| crystal | case | functional | remark | result |
|---|---|---|---|---|
| amorphous HfO2 with 6.7 OH per nm², then modified (OH replaced by F: 0.8 per nm²) | recoil ejection of F from the surface, 8.367 eV F recoil perpendicular to and away from the surface, outermost site, 1 F–Hf surface bond, cell area 1.19 nm², 0 K, one run | r2SCAN molecular dynamics | the fragment may still share charge with the slab where its flight was stopped; a learned potential made the glass | magnetisation integrated within the F's atomic spheres at t = 5.97 fs 0.00 μB; magnetisation integrated within the F's atomic spheres at t = 12.51 fs 0.00 μB; magnetisation integrated within the F's atomic spheres at t = 18.52 fs 0.00 μB; magnetisation integrated within the F's atomic spheres at t = 26.44 fs 0.00 μB; magnetisation integrated within the F's atomic spheres at t = 35.11 fs 0.00 μB; magnetisation integrated within the F's atomic spheres at t = 42.61 fs 0.00 μB |
| clean Si(100)-p(2×2) buckled-dimer surface after addition of 3.4 F atoms per nm² | recoil ejection of F from the surface, 6.846 eV F recoil perpendicular to and away from the surface, outermost site, 1 F–Si surface bond, cell area 1.18 nm², 0 K, one run | r2SCAN molecular dynamics | - | magnetisation integrated within the F's atomic spheres at t = 6.76 fs 0.00 μB; magnetisation integrated within the F's atomic spheres at t = 14.9 fs 0.00 μB; magnetisation integrated within the F's atomic spheres at t = 25.24 fs 0.32 μB; magnetisation integrated within the F's atomic spheres at t = 36.06 fs 0.46 μB; magnetisation integrated within the F's atomic spheres at t = 51.62 fs 0.52 μB |
| fluorinated α-Al2O3(0001), with 15.3 bridging F per nm² | recoil ejection of F from the surface, single trajectory, topmost F bonded to 2 Al atoms of the slab and given 9.357 eV of kinetic energy along the outward normal, 1.37 nm² supercell, T = 0 K | r2SCAN molecular dynamics | - | magnetisation integrated within the F's atomic spheres at t = 63.84 fs 0.49 μB |
| F/TiN(100) at a coverage of 1.4 atoms/nm² on the initially bare surface | recoil ejection of F from the surface, 6.416 eV F recoil perpendicular to and away from the surface, outermost site, 1 F–Ti surface bond, cell area 0.71 nm², 0 K, one run | r2SCAN molecular dynamics | the fragment may still share charge with the slab where its flight was stopped | magnetisation integrated within the F's atomic spheres at t = 6.9 fs 0.00 μB; magnetisation integrated within the F's atomic spheres at t = 14.78 fs 0.00 μB; magnetisation integrated within the F's atomic spheres at t = 22.28 fs 0.00 μB; magnetisation integrated within the F's atomic spheres at t = 32.41 fs 0.19 μB; magnetisation integrated within the F's atomic spheres at t = 43.48 fs 0.28 μB |
| Si0.5Ge0.5(100)-(2×1), with one H on each dimer atom, then modified (H replaced by F: 3.3 per nm²) | recoil ejection of F from the surface, 6.813 eV F recoil perpendicular to and away from the surface, outermost site, 1 F–Si surface bond, cell area 1.22 nm², 0 K, one run | r2SCAN molecular dynamics | - | magnetisation integrated within the F's atomic spheres at t = 6.77 fs 0.00 μB; magnetisation integrated within the F's atomic spheres at t = 14.89 fs 0.00 μB; magnetisation integrated within the F's atomic spheres at t = 23.89 fs 0.00 μB; magnetisation integrated within the F's atomic spheres at t = 35.89 fs 0.44 μB; magnetisation integrated within the F's atomic spheres at t = 50.89 fs 0.51 μB; magnetisation integrated within the F's atomic spheres at t = 67.39 fs 0.54 μB |
| α-quartz SiO2(0001) with 9.7 geminal silanols per nm², then modified (added HF: 0.7 per nm²) | recoil ejection of F from the surface, outward normal impulse on the fluorine atom, bound to 1 surface silicon atom and recessed 2.44 Å from the highest atom, recoil energy 10.22 eV, one trajectory in a 1.44 nm² cell at 0 K | r2SCAN molecular dynamics | - | magnetisation integrated within the F's atomic spheres at t = 5.39 fs 0.00 μB; magnetisation integrated within the F's atomic spheres at t = 11.33 fs 0.00 μB; magnetisation integrated within the F's atomic spheres at t = 16.97 fs 0.00 μB; magnetisation integrated within the F's atomic spheres at t = 25.81 fs 0.00 μB; magnetisation integrated within the F's atomic spheres at t = 34.54 fs 0.33 μB; magnetisation integrated within the F's atomic spheres at t = 45.2 fs 0.45 μB |